First-principles data

Task: estimate the GGA-PBEsol result for As diffusion along the coincidence interface of Rh(111) with Ti-terminated TiN(111) (matched at 16:13 surface cells, rotated by 13.9°, TiN strained by -0.4% and -0.4%) (remark: the same calculation in r2SCAN missed its lab check; an idealized interface).
Answer: energy of the substitutional As above the most stable state of As there 0.00 eV and energy of the pair of substitutional As and a vacancy on Rh sites above the most stable state of As there 1.15 eV